Computed values

DFT (r2SCAN) gives ScSnIO6 (P312) a formation enthalpy of -1.50 eV atom⁻¹.
DFT (PBEsol) gives trigonal sodium lithium magnesium selenide NaLiMgSe2 (P3m1) a formation enthalpy of -1.21 eV atom⁻¹.
DFT (r2SCAN) gives rhombohedral gold gallium sulfide AuGaS2 (R-3m) a formation enthalpy of -0.50 eV atom⁻¹.
When Cr3Si (Pm-3n) is measured, the formation enthalpy is -141.5 kJ/mol (298 K). MACE-MPA-0 (machine-learned potential) gives A15 Cr3Si a formation enthalpy of -0.33 eV atom⁻¹.
DFT (r2SCAN) predicts that rhombohedral yttrium lutetium aluminum oxide YLuAl2O6 (R-3) has a formation enthalpy of -3.43 eV atom⁻¹.
DFT (PBEsol) predicts that tetragonal Sc-Zn-Ga compound Sc3ZnGa2 (P4/mmm) has a formation enthalpy of -0.57 eV atom⁻¹.
HSE06+D3(BJ) gives trigonal MoV2S5Te (P3m1) a formation enthalpy of -0.97 eV atom⁻¹.
r²SCAN+rVV10 gives NiCo2Ge2 (P3m1) a formation enthalpy of -0.06 eV atom⁻¹.
r²SCAN+SOC predicts that rhombohedral calcium indium lead bromide CaIn2PbBr6 (R3) has a formation enthalpy of -1.37 eV atom⁻¹.
DFT (r2SCAN) gives tetragonal Nb-Re compound NbRe3 (P42/mmc) a formation enthalpy of -0.05 eV atom⁻¹.
DFT (r2SCAN) gives hexagonal Sc-Ru-Ga-Al compound Sc3RuGa2Al3 (P-62m) a formation enthalpy of -0.74 eV atom⁻¹.
DFT (r2SCAN) gives ZrCu2Sn (Fm-3m) a formation enthalpy of -0.17 eV atom⁻¹.
r²SCAN+D3(BJ)-ATM predicts that La2Pd2O5 (P42/m) has a formation enthalpy of -2.43 eV atom⁻¹.
MACE-MPA-0 (machine-learned potential) gives cubic Ca-Y-Cu compound CaYCu4 (F-43m) a formation enthalpy of -0.12 eV atom⁻¹.
MACE-MPA-0 (machine-learned potential) predicts that cubic Sc-Zr-Ru-Cu compound ScZrRuCu (F-43m) has a formation enthalpy of -0.43 eV atom⁻¹.
DFT (LDA) predicts that K2PbSTe (P21/m) (remark: doubtful: it includes the strain energy of another functional's geometry) has a formation enthalpy of -0.85 eV atom⁻¹.
mBEEF predicts that rhombohedral Sc-Co-Ir compound Sc2Co3Ir (R-3m) (remark: doubtful: it includes the strain energy of another functional's geometry) has a formation enthalpy of -0.45 eV atom⁻¹.
RPA@r²SCAN predicts that tetragonal hafnium vanadium carbide Hf2V2C3 (I4/mmm) has a formation enthalpy of -0.57 eV atom⁻¹.
DFT (r2SCAN) gives Li2HgPbTe4 (I-42m) a formation enthalpy of -0.52 eV atom⁻¹.
MACE-MPA-0 (machine-learned potential) predicts that Mn4Pt3Ni (P4/mmm) has a formation enthalpy of -0.32 eV atom⁻¹.
MACE-MPA-0 (machine-learned potential) predicts that tetragonal Ru-Ni-Al-In compound Ru4Ni2AlIn5 (I4/mmm) has a formation enthalpy of -0.08 eV atom⁻¹.
RPA@r²SCAN predicts that cubic rubidium vanadium nitride RbVN2 (Fd-3m) has a formation enthalpy of -0.67 eV atom⁻¹.
DFT (PBEsol) predicts that rhombohedral lanthanum gold oxide LaAuO3 (R-3c) has a formation enthalpy of -1.67 eV atom⁻¹.
hybrid DFT (HSE06) predicts that orthorhombic Sr-Ni-Au-Zn compound Sr2Ni3AuZn4 (Amm2) has a formation enthalpy of -0.21 eV atom⁻¹.